First-principles data

Formula  Case  Method  Remark  Isotropic ⁶⁹Ga hyperfine coupling a [MHz]  Axial ⁶⁹Ga hyperfine coupling b (A∥ = a + 2b) [MHz]
wurtzite gallium nitride  Cd_{Ga}-S_{N}, charge +1, spin 1/2, about C1 symmetry, nucleus: Ga with 4 N at 1.93 to 1.95 Å, 1.95 Å from the atom with the most spin, the lower in isotropic coupling's size of 2 such  PBEsol on HSE06 geometries  the isotropic part lacks core polarization  -35.0  1.48